* cadmium mercury telluride CdHgTe2 (Cm): WC calculated energy gap 0.00 eV
* MgGeN2 (P3m1), neutral missing Mg atom (v_{Mg}), 36-atom supercell, -2.25% in-plane biaxial strain, (0001)-oriented in the ordered crystal's frame: GGA-PBEsol net spin magnetic moment per cell 2 μ_B, largest atomic spin magnetic moment 0.388 μ_B
* SnSi4Ge2C3 (Cm): GGA-PBE formation energy per atom 0.27 eV per atom
* WMoSi4 (Cmme): PET-MAD-S 1.6 (machine-learned potential) cell volume per atom 13.3 Å3/atom